First-principles data

PtGeSe [Pca21] | r2SCANh | calculated band gap 1.02 eV
LuAl7Si16O40(O2)4 [P1, no. 1] | r2SCAN+rVV10 | calculated band gap 3.74 eV
4H-SiC [P63mc] | DD-r2SCANH | calculated band gap 3.49 eV [measured: band gap = 3.1 eV (4H, 298 K)]
AgSc5S8 [F-43m, no. 216] | G0W0 with spin-orbit coupling | calculated band gap 2.84 eV